Computed values

We ran LDA on MoSnCl4 (P2/m) and found that its electronic density of states near the Fermi level (within about 0.2 eV) is 0.599 states/eV per atom, its spin polarization near E_F is -17.06 % and its maximum site-projected spin moment is 1.091 μB.
We ran LDA on Fe3NiN (Pm-3m) and found that its electronic density of states near the Fermi level (within about 0.2 eV) is 1.254 states/eV per atom, its spin polarization near E_F is -43.89 % and its maximum site-projected spin moment is 1.552 μB.
We ran PW91 on MoNaSO (R3m) (biaxial ε_∥ = -1%, (0001) plane) and found that its electronic density of states near the Fermi level (within about 0.2 eV) is 0.405 states/eV per atom and its average Fermi velocity is 4.468 10⁵ m/s.
When Fe4N (Pm-3m) is calculated with PBE, the electronic density of states near the Fermi level (within about 0.2 eV) is 0.869 states/eV per atom, the spin polarization near E_F is -66.53 % and the maximum site-projected spin moment is 2.944 μB. When it is measured, the ordered moment is 3 μB (for Fe, corner site).